[r2SCAN+D3(BJ)] WMoS3Se (space group No. 156), under 4 GPa: average volume per atom = 17.4 A^3/atom
[HSE] CsRb2Bi3Te2SSe3 (space group No. 8): calculated Eg = 1.63 eV
[GGA-PBEsol] NaGaSTe (space group No. 9): E_f = -0.75 eV per atom
[r²SCAN] Ti5Al (space group No. 65): density ρ = 4.375 g/cm^3, average nearest-neighbor distance ⟨dNN⟩ = 2.868 Å, unit-cell parameter a = 4.071 Å, unit-cell edge length b = 12.26 Å, cell length c = 4.050 Å, average first-shell bond length around the Ti site = 3.025 Å
[r²SCAN] YNi2Si2 (space group I4/mmm), +2% biaxial strain in the (110) plane: relative change in the (110) interplanar spacing = -1.712 %
[r²SCAN] YTi2N3 (space group No. 139), under 4.5 GPa: average volume per atom = 11.1 A^3/atom
[PET-OMAD-S (machine-learned potential)] KPbIrH6 (space group No. 156): average volume per atom = 13.2 A^3/atom
[MACE-MPA-0 (machine-learned potential)] MgAgSn (space group No. 194): lowest zone-centre optic mode frequency (negative when imaginary) = -30.84 1/cm
[MVS] SrSnSeO6 (space group No. 149) (remark: doubtful): directionally averaged hole effective mass (harmonic mean) = 4.590 m0
[HLE17] Mg2CdZnO4 (space group No. 99): me* = 0.31 m0
[HSE] Ba2SrZn (space group No. 99): near-Fermi-level density of states (DOS, window half-width ≈ 0.2 eV) = 1.042 states/eV per atom, avg. Fermi velocity vF = 2.883 10⁵ m/s, Hill shear modulus = 8.84 GPa, isotropic Young's modulus in the Voigt–Reuss–Hill (VRH) scheme = 21.62 GPa, stiffness matrix element C11 = 32.77 GPa, stiffness matrix element C12 = 0.99 GPa
[SevenNet-0 (machine-learned potential)] Sr3In4O9 (space group R3): stiffness matrix element C44 = 28.60 GPa, Poisson's ratio (Hill) = 0.342, longitudinal acoustic velocity (polycrystalline average) = 5.401 km s⁻¹, S-wave velocity of the polycrystalline material = 2.649 km s⁻¹, Debye temperature (elastic) = 357.2 K
[PBEsol+U] CdSnGeO4 (space group Pmc21) (remark: doubtful): me* = 0.96 m0
[r²SCAN] Mg3Sc4Ta (space group No. 123): near-Fermi-level density of states (DOS, window half-width ≈ 0.2 eV) = 0.965 states/eV per atom
[LDA (VWN)] Ca2HgNAs (space group No. 123): near-Fermi-level density of states (DOS, window half-width ≈ 0.2 eV) = 0.244 states/eV per atom
[GGA-PBEsol] Pb4CdTe5 (space group I4/m): average volume per atom = 32.1 A^3/atom